We ran r2SCAN on TaTmEu2O6 (No. 12) and found that its Eu site magnetic moment without the 4f moments on Tm is 6.70 Bohr magnetons and its Ta site magnetic moment without the 4f moments on Tm is 0.04 Bohr magnetons.